First-principles data

lanthanum copper oxide LaCu$_2$O$_4$ (No. 15) by r2SCAN+U → density 6.49 g/cm³, energy above competing phases -21 meV/atom
Ba1 F6 Te1 (No. 11) by DFT-r2SCAN → density 5.06 g/cm³, energy above competing phases 24 meV/atom, cohesive energy 4.20 eV/atom
Hg2 In6 Mg1 P5 S4 (No. 119) by r2SCAN+rVV10 → density 5.04 g/cm³, energy above competing phases 112 meV/atom, cohesive energy 3.19 eV/atom, states at Fermi level 0.16 per eV per atom
rhodium germanide RhGe$_2$ (No. 12) by DFT-r2SCAN → density 8.46 g/cm³, energy above competing phases 67 meV/atom, cohesive energy 4.69 eV/atom, states at Fermi level 0.28 per eV per atom
CaCu$_4$Zn$_2$ intermetallic (No. 62) by DFT-r2SCAN → density 6.82 g/cm³, cohesive energy 3.09 eV/atom, states at Fermi level 0.353 per eV per atom
Ag1 Co1 Ni1 O4 Pd1 (No. 10) by DFT-r2SCAN → density 7.64 g/cm³, energy above competing phases 23 meV/atom, cohesive energy 4.39 eV/atom, states at Fermi level 0.34 per eV per atom
RuB2 (R-3m) by vdW-DF3-opt2 → density 7.63 g/cm³, energy above competing phases 77 meV/atom, states at Fermi level 0.53 per eV per atom [experiment: RuB2 (Pmmn): density = 7.567 g/cm³ (X-ray)]
ε-Bi$_2$O$_3$ by DFT-r2SCAN → density 8.51 g/cm³, energy above competing phases -40 meV/atom, cohesive energy 3.90 eV/atom [experiment: Bi2O3 (P21/c): cohesive energy = 3.61 eV per atom (heats of formation); Bi2O3 (bismite, P21/c): density = 9 g/cm³]